Simulation summary

| formula | symmetry | system | method | remark | result |
|---|---|---|---|---|---|
| bare Rh(111) | - | band of the symmetric Rh-C stretch of CH bonded to two C and Rh (mixed with the skeletal bend at CH bonded to two C and Rh; 2 modes per cell) at the reacting site before the step C5H5* + H* → CpH (earlier: CpH dissociates at a bond to H), 1.0 nm² cell | r2SCAN+rVV10 | such values missed their lab check in r2SCAN+rVV10 | harmonic wavenumber of the lowest mode in the band 355 cm^-1; highest harmonic frequency in the band 375 cm^-1 |
| w-aluminum nitride | - | complex of a substitutional Zn impurity at the Al site and a substitutional Li impurity at the Al site, charge -1, spin 1, about Cs symmetry, nucleus: N with 3 Al at 1.83 to 1.85 Å and 1 Li at 1.93 Å, 3.41 Å from the atom with the most spin, mean of 2 alike | DD-PBE0 on HSE06 geometries | - | ¹⁴N isotropic hyperfine coupling constant 2.06 MHz; axial part b of the ¹⁴N hyperfine interaction (A∥ = a_iso + 2b) 1.12 MHz; e²Qq/h (¹⁴N) -0.53 MHz; Voronoi spin population of the atom 0.053 electrons |
| one adsorbed Mg atom on an Ir(111) substrate | - | - | transition-state theory on r2SCAN+rVV10 | this method missed its lab check on barriers | surface-diffusion hop rate per path, lowest-barrier direction, 25 °C 2.1e+10 s⁻¹; surface-diffusion hop rate per path, lowest-barrier direction, 100 °C 5.8e+10 s⁻¹ |
| Mo(CO)6 adsorbed on the silicon-terminated (112) face of tetragonal MoSi2 already covered with 4.8 hydrogen atoms per square nanometer | - | 1.65 nm² surface supercell | rev-vdW-DF2 | this method missed its lab check on clean surfaces | adsorption energy E_ads (negative = bound) -0.46 eV |
| hydroxylated (0001) slab of hexagonal La2O3 bearing 10.0 OH per square nanometer of surface | - | reaction O-H* + O-La(C5H5)2* → (O)2La(C5H5)* + CpH (later ligand exchange; following O-H* + LaCp3 → O-La(C5H5)2* + CpH; the grafted La is bonded to one O and two OH of the surface), surface cell area 1.20 nm² | ωB97M-V//r2SCAN+rVV10 | r2SCAN+rVV10 missed its lab check on barriers | energy barrier 1.36 eV; Ea,rev (from adsorbed products) 0.14 eV; energetic span of the reaction path, desorption included (largest rise from any state to a later one) 2.00 eV |
| RuH2(PF3)* → RuH2* + PF3* on Al/Ru-terminated RuAl(110) | - | - | rev-vdW-DF2 | the saddle has no imaginary mode on a rigid slab | Ru-F separation at the saddle point for the dissociating bond 2.88 angstrom; total net Bader charge of the adsorbed species in the TS geometry -0.83 e; change in forward activation energy on including zero-point energy -0.04 eV |
| monoclinic gallia | - | complex of a vacant Ga site and a substitutional Hf impurity at the Ga site, at Ga sites with 4 O neighbors (average 1.84 Å) and 4 O neighbors (average 1.84 Å), spin moment 1 μB in the -1 charge state and 0 μB in the -2 charge state, with the -1 charge state in a metastable structure | r2SCAN | it has rearranged away from the named sites; one charge is never the lowest (negative U); the host also self-traps holes; from an extrapolated curve; such barriers missed their lab check, and real ones can be far lower | classical barrier to hole trapping by the defect in charge state -2, from configuration-coordinate curves 0.01 eV; Eb (Marcus), hole capture, q = -2 0.01 eV |
| the gas-phase oxidative addition NiCl2 + GeH4 → NiH(GeH3)Cl2 | - | - | ωB97X-D3(BJ) | spin-contaminated; a species has a lower, rearranged form | Hirshfeld charge at the Ni center of the product 0.15 e |
| 4H-SiC | P63mc | Cl on C's site next to interstitial C, on the hexagonal site of C, net spin 0 μB at charge +1 and 1 μB at charge 0, in a metastable form at charge +1 | HISS + one-dimensional multiphonon theory with HSE06 coupling | it has rearranged away from the named sites; from an extrapolated curve; such values missed their lab check badly, and real capture can be far faster | direct NMP electron capture cross section, 300 K, charge state +1 4.2e-14 cm² |
| isolated graphene monolayer | - | one impact of a neutral 25 eV Xe atom, incident along the normal, aimed at a point 0.1 Å from the highest C atom, on a line that passes 0.10 Å from C at the top and 1.36 Å from C at the top, slab at 0 K, at the moment of the greatest force on the projectile | RPBE on r2SCAN geometries | not checked against measurements; one trajectory, not a mean | potential energy relative to the slab at rest and the projectile at infinity 9.14 eV |
| the aqueous conversion of [La(C2H4NO2)(OH)(H2O)7]⁺ (tricapped trigonal prismatic, singlet, ligand bound by 1 carboxyl O) to [La(C2H4NO2)(OH)(H2O)6]⁺ (dodecahedral, singlet, ligand bound by 1 carboxyl O) | - | balanced by liquid water; ligand, in any protonation state: glycinate | LC-ωPBE-D3(BJ)/SMD//B3LYP-D4 with no outer waters | not checked against measurements | standard Gibbs free energy change at 25 °C -6.5 kJ mol⁻¹ |
| Ag(111) slab, initially bare, with Br surface coverage of 6.9 atoms per square nanometre | - | reaction 1/2 Br2(g) → Br(surface), surface unit cell of 0.86 nm² | rev-vdW-DF2//r2SCAN+rVV10 | r2SCAN+rVV10 missed its lab check; a rebuilt layer, which a real surface needn't reach | cumulative average reaction energy up to this coverage, starting from zero -1.38 eV; mean differential reaction energy over the coverage step from 4.6 per nm² to this coverage -0.86 eV |
| gaseous AuBr2 | - | name: gold dibromide | CCSD(T)//ωB97X-D3(BJ) | - | adiabatic EA 4.43 eV |
| Al7BN8 | Cm | Br on N's site, an ordered alloy, on the 2a site with 1 B + 3 Al neighbours at a mean 1.83 Å | r2SCAN | this charge state isn't settled; may be far off, from a poor partition | Bader charge of the Br atom in charge state +2 -0.91 e; Bader charge of the Br atom in charge state 0 -0.98 e; Bader charge of the Br atom in charge state -2 -0.95 e |
| the reactant complex of the gas-phase abstraction Al(CH3CH(CH3)O)(CH3)2 + Br → Al(CH3CH(CH2)O)(CH3)2 + HBr | - | doublet | r2SCAN-D4//ωB97X-D3(BJ) | not checked against measurements | H − H(separated reactants) at 298 K -153.5 kJ mol⁻¹ |
| aqueous-phase scission of the aluminum–nitrogen bond in AlF2(H2O)-NHAl(OH)2(H2O) (a molecular model for AlN) by the F⁻ ion | - | explicit solvation by 3 further H2O, 1 mol dm⁻³ etchant, mechanism in which the metal first coordinates the new ligand | PBE0-D3(BJ)/SMD//B3LYP-D4 | this method missed its lab check; the change with temperature is unreliable; the metal has fewer neighbors than in many solids, so may react far more easily than its film; the metal may hold too few waters; ωB97M-V's barriers on metals are below measured ones; forms with a further bridge, which can be much lower, were left out | per-bond log10 TST rate (rate in s⁻¹) for 1 M etchant at T = 80 °C 6.9 |
| oxygen vacancy near the a-HfO2/a-Al2O3 interface | - | 3-coordinated site (all Al) in amorphous Al2O3, 4.1 Å away from interface 1 | TASK | one site in one model; a metastable level in HSE06; a nearby site is lower; a lower state of another sort isn't counted; not converged with the cell's size; a lower structure may be missing; the same calculation in HSE06 missed its lab check | (+2/+1) charge transition level above the VBM of amorphous HfO2 3.65 eV |
| m-hafnium dioxide | - | substitutional Sr impurity at the Hf site, charge -1, spin 1/2, about C1 symmetry, nucleus: Hf with 7 O at 2.03 to 2.28 Å, 3.89 Å from the atom with the most spin | DD-PBE0 on HSE06 geometries | this charge is never the stable one | Voronoi spin population of the atom 0.006 electrons |
| non-crystalline LaAlO3 | - | reaction La-O + CH3OH → La-OCH3 + H-O of one molecule with one La-O bond, single typical site, bond length 2.68 Å, first shell of target La: 6 O, of leaving O: 1 Al and 3 La, angles to the bond at O: 92°, 100°, 141° | transition-state theory on r2SCAN+rVV10 | not checked against measurements; a learned potential made the glass; other bonds change too; the search is unsure in glasses with a metal; the attacked bond doesn't fully break; no tunnelling or back reaction | log10(k/s⁻¹) at 400 °C, with the molecule already next to the bond 7.3; lg r at 400 °C (reaction frequency r per bond in s⁻¹, gas uptake equilibrated at 1 bar) -17.6; log10(k/s⁻¹) at 900 °C, with the molecule already next to the bond 10.0; lg r at 900 °C (reaction frequency r per bond in s⁻¹, gas uptake equilibrated at 1 bar) -8.8 |
| P substituting for Al at the coincidence interface of NiAl(110) with N-terminated wurtzite AlN(000-1) | - | Γ = 1/0.93 atoms/nm², 8:11 interface supercell, twisted by 12.4°, AlN lattice strained 3.7% and -2.7% | RPBE | the same calculation in r2SCAN missed its lab check; an idealized interface, with no sites tried inside the AlN; the conductor would break within itself first | Rice-Wang strengthening energy per solute atom (positive = strengthening, negative = embrittling), solute remaining on the NiAl surface -0.70 eV |
| Al(C2H5)3 adsorbed on Al/Sc-terminated Al3Sc(111) precovered with 2.5 (Cp) per nm² | - | 2.03 nm² cell | optB88-vdW//rev-vdW-DF2 | the same calculation in rev-vdW-DF2 missed its lab check on clean surfaces; the surface itself rearranges | adsorption energy E_ads (negative = bound) -1.18 eV |
| amorphous 3:2:1 indium-gallium-zinc oxide | - | O atom (bonded to 2 In and 1 Ga; 2.91 Å from the defect) at an O vacancy holding one H (charge +1; as H on metal; the missing O was bonded to 2 In and 1 Ga; nearest metals Ga at 1.8 Å, In at 2.2 Å, In at 2.3 Å, In at 3.6 Å and Ga at 3.7 Å) | r2SCAN | not checked against measurements; a learned potential made the glass; without the cell's charged background, about 0.2 eV higher per unit of positive charge; with the core hole its sign may differ | ΔEB(O 1s, initial state) with respect to the pristine-film O average -0.18 eV; change in the atom's initial-state O 1s binding energy on introducing the defect 0.15 eV |
| Ni(CH2CHCH2)Cp adsorbed on Ni-terminated δ-Ni2Si(100) (axes b < a < c) precovered with 2.9 N(CH3)2 per nm² | - | 1.05 nm² surface supercell | optB88-vdW//rev-vdW-DF2 | the same calculation in rev-vdW-DF2 missed its lab check on clean surfaces | E_form referenced to the isolated gas-phase Ni(allyl)Cp molecule -1.21 eV |
| tetragonal Cd2Cu9Ca | #127 | relaxed using the r2SCAN functional | r2SCAN with spin–orbit coupling + Boltzmann transport with a constant relaxation time | the same calculation in r2SCAN missed its lab check on Hall coefficients for a constant mean free path | weak-field ordinary Hall coefficient at 295 K with the magnetic field along the a axis -1.14 ×10⁻¹⁰ m³/C; ordinary Hall coefficient R0 in the low-field limit (T = 295 K, H ∥ c, negative for electrons) -1.93 ×10⁻¹⁰ m³/C; low-field ordinary Hall constant at 295 K, averaged over field directions (positive if hole-like) -1.40 ×10⁻¹⁰ m³/C |